r2SCAN+rVV10 predicts that cubic Na8SO3 in Pm-3m has an excess enthalpy over a mechanical mixture of Fm-3m Na2O and Fm-3m Na2S of 69.79 meV atom⁻¹.